{"compound": "Cs2Cd2AsBi", "space_group": "P4mm, #99", "system": "neutral cesium interstitial (Cs_{i}), 24 atoms per supercell", "method": "r²SCAN+SOC", "electronic DOS in a window of about ±0.4 eV centered on the Fermi energy [states/eV per atom]": 0.178}
{"compound": "Sn2SO3", "space_group": "R-3m, #166", "method": "DFT-PBEsol", "E_f [eV per atom]": -1.29}
{"compound": "Zr3PdAu2Zn3", "space_group": "P-62m", "system": "(10-10) surface, 19.3 Å film", "method": "optB88-vdW", "electron work function [eV]": 4.37}
{"compound": "Pt3Te8", "space_group": "R-3, #148", "method": "OFR2", "electronic DOS in a window of about ±0.4 eV centered on the Fermi energy [states/eV per atom]": 0.489}
{"compound": "In2Ga4As3Sb3", "space_group": "P31m, #157", "system": "(10-10) surface plane, d_slab = 6.4 Å", "method": "r²SCAN+SOC", "remark": "doubtful: it includes the strain energy of another functional's geometry", "surface energy [J m⁻²]": 0.53}
{"compound": "In5PAs2Sb2", "space_group": "I-4m2", "method": "DFT (LDA)", "calculated E_g [eV]": 0.00}
{"compound": "PdNi3GeSi3", "space_group": "R3, #146", "system": "gold substituting for palladium (Au_{Pd}), 1 out of 4", "method": "DFT-HSE06", "electronic DOS in a window of about ±0.4 eV centered on the Fermi energy [states/eV per atom]": 0.291}
{"compound": "Cu2HgSnTe4", "space_group": "I-42m, #121", "system": "chromium substituting for mercury (Cr_{Hg}), 1 out of 4", "method": "HISS", "calculated maximum bandgap in the neighbourhood of the Fermi energy [eV]": 0.339, "calculated energy gap between occupied and unoccupied states [eV]": 0.000, "net magnetic moment of the simulation cell (spin only) [μ_B]": 4, "maximum site-projected spin moment [μ_B]": 4.108}
{"compound": "InGa4P4As", "space_group": "Cm, #8", "system": "(010) surface plane, d_slab = 7.9 Å", "method": "SCAN+rVV10", "IP [eV]": 5.50}
{"compound": "VIr7", "space_group": "Fm-3m", "method": "OFR2", "electronic DOS in a window of about ±0.4 eV centered on the Fermi energy [states/eV per atom]": 0.803}
{"compound": "Cr5Te6Se2", "space_group": "C2/m, #12", "system": "neutral tellurium-on-chromium antisite defect (Te_{Cr}) (next to 2 Se and 4 Te), 26 atoms per supercell", "method": "DFT-r2SCAN", "average outward relaxation of the first-neighbor shell around the defect [Å]": 0.177, "maximum host-atom displacement [Å]": 0.204}
{"compound": "Cd7ZnS5Se3", "space_group": "P3m1, #156", "system": "arsenic substituting for selenium (As_{Se}) (site 1 of 3), 1 out of 9", "method": "r²SCAN+D4", "energy of substitution [eV]": 2.15}
{"compound": "Ti4MoCo3", "space_group": "P4/mmm, #123", "system": "(110) surface plane, d_slab = 10.7 Å", "method": "DFT-HSE06", "electronic DOS in a window of about ±0.2 eV centered on the Fermi energy [states/eV per atom]": 0.440}
{"compound": "Ta5NbCd4", "space_group": "Cmmm", "method": "PET-MAD-S 1.6 (machine-learned potential)", "E_f [eV per atom]": 0.14}
{"compound": "Pt5AlSi", "space_group": "P4/mmm, #123", "system": "neutral platinum-on-aluminum antisite defect (Pt_{Al}), supercell size: 28 atoms, reference: pure elements", "method": "DFT-PBEsol", "formation energy E_f [eV]": 3.32}
{"compound": "Hf3S2Se2Te2", "space_group": "C2, #5", "system": "2D sheet, number of layers: 2", "method": "HSE06+D3", "mean nearest-neighbour distance [Å]": 2.630, "vertical distance between the top and bottom atoms [Å]": 10.31, "mean layer spacing [Å]": 6.628}
{"compound": "Nb5Te4", "space_group": "I4/m, #87", "system": "(101) surface plane, d_slab = 13.7 Å", "method": "DFT-PBEsol", "calculated E_g [eV]": 0.00}
{"compound": "PdGeS", "space_group": "Pca21", "system": "Tl substituting for Ge, 1 in 8", "method": "DFT (LDA)", "remark": "doubtful: it includes the strain energy of another functional's geometry", "energy of substitution [eV]": 1.54}
{"compound": "Ga2Ti2O7", "space_group": "P21/c, #14", "system": "(010) surface plane, d_slab = 4.9 Å", "method": "MACE-MPA-0 (machine-learned potential)", "surface energy [J m⁻²]": 0.55}
{"compound": "Mg2Cd2HgS5", "space_group": "Cm", "method": "DFT-HSE06", "E_f [eV per atom]": -0.99}
{"compound": "Ti5Si4", "space_group": "P41212, #92", "system": "aluminum substituting for silicon (Al_{Si}) (site 2 of 2), 1 out of 16", "method": "r²SCAN+D3(BJ)-ATM+SOC", "remark": "doubtful: it includes the strain energy of another functional's geometry", "energy of substitution [eV]": 1.34}
{"compound": "CsTiSe2", "space_group": "C2/c, #15", "method": "PBEsol+DMFT", "largest long-lived d-shell local moment in the paramagnetic state [μ_B]": 0.719, "largest instantaneous d-shell magnetic moment [μ_B]": 1.578}
{"compound": "CoAl3", "space_group": "P63/mmc, #194", "system": "(0001) surface plane, d_slab = 7.5 Å", "method": "rVV10", "calculated E_g [eV]": 0.00}
{"compound": "SrAg2GeSi", "space_group": "I4mm, #107", "system": "(100) surface plane, d_slab = 4.4 Å", "method": "DFT-r2SCAN", "mean nearest-neighbour distance [Å]": 2.584, "film thickness measured between the outermost atomic centers [Å]": 3.054, "minimum distance between any two atoms [Å]": 2.374}
{"compound": "Fe2CoPtB2", "space_group": "Fmm2, #42", "system": "(110) surface plane, d_slab = 3.7 Å", "method": "DFT-PBEsol", "electronic DOS in a window of about ±0.2 eV centered on the Fermi energy [states/eV per atom]": 0.816, "spin polarisation in the vicinity of the Fermi level [%]": -46.22, "maximum site-projected spin moment [μ_B]": 2.623}
{"compound": "stannite-type Cu2HgGeS4", "system": "(100) surface plane, d_slab = 13.6 Å", "method": "DFT-r2SCAN", "electron work function [eV]": 6.13}
{"compound": "Y2Sc2CSb2", "space_group": "I4/mmm, #139", "system": "neutral missing yttrium atom (v_{Y}), supercell size: 35 atoms, reference: pure elements", "method": "PET-OMAD-S (machine-learned potential)", "formation energy E_f [eV]": 2.29}
{"compound": "BaLaTe2", "space_group": "R-3m, #166", "system": "(11-20) surface plane, d_slab = 7.0 Å", "method": "DFT-PBEsol", "electronic DOS in a window of about ±0.2 eV centered on the Fermi energy [states/eV per atom]": 0.552}
{"compound": "TaMn2S6", "system": "arsenic substituting for sulfur (As_{S}) (next to 2 Mn and 1 Ta) in a sheet, 1 out of 18", "method": "DFT-PBEsol", "remark": "doubtful: the result may have an error that comes from the set-up or the analysis", "electron work function [eV]": 5.46}
{"compound": "CsAuTe", "space_group": "Pmma, #51", "method": "DFT-HSE06", "calculated E_g [eV]": 1.86}
{"compound": "Mg2Sc2MnS6", "space_group": "C2/m", "system": "(110) surface, 10.4 Å film", "method": "DFT-HSE06", "magnetic moment [Bohr magnetons per atom]": 0.45}
{"compound": "BiSb2GaSe6", "space_group": "Cm, #8", "system": "2D sheet, number of layers: 2", "method": "HSEsol+SOC", "calculated E_g [eV]": 0.77}